DFT results

Task: estimate the HSE result for cubic ordered Pd$_{3}$Al$_{0.5}$In$_{0.5}$ in Fm-3m (m/n superlattice, m = 1, n = 1).
Answer: E$_{form}$ -0.66 eV/atom

Task: estimate the LDA result for monoclinic ordered In$_{0.5}$Ga$_{0.5}$As$_{0.25}$P$_{0.25}$Sb$_{0.5}$ in P2 (m/n superlattice, m = 1, n = 1).
Answer: E$_{form}$ -0.14 eV/atom

Q: What does LDA give for orthorhombic CsRbCaMgSb$_{2}$ in Pmm2 (m/n superlattice, m = 1, n = 1) (remark: doubtful: it includes the strain energy of another functional's geometry)?
A: The E$_{form}$ is -0.74 eV/atom.

Q: What does GGA-PBEsol give for Li4ReWS6 in R32 (2 + 2 superlattice)?
A: The E$_{form}$ is -0.83 eV/atom.